Computed values

r²SCAN on HSE06 geometries gives the complex formed by C incorporated on the B sublattice and C incorporated on the N sublattice (C_B–C_N) in h-BN (at the measured lattice, charge +1, spin 1/2, about C2v symmetry, nucleus: N with 3 B at 1.43 to 1.46 Å, 2.57 Å from the atom with the most spin, mean of 2 alike) a quadrupolar coupling constant C_Q for nitrogen-14 of -0.25 MHz and a site spin magnetisation (Voronoi-cell integration) of 0.030 electrons.
r²SCAN on HSE06 geometries gives Ag incorporated on the Al sublattice (Ag_Al) in AlN (charge 0, spin 1, about C1 symmetry, nucleus: N with 3 Al at 1.87 to 1.89 Å and 1 Ag at 2.17 Å, with the most spin) a quadrupolar coupling constant C_Q for nitrogen-14 of 3.85 MHz and a site spin magnetisation (Voronoi-cell integration) of 0.441 electrons.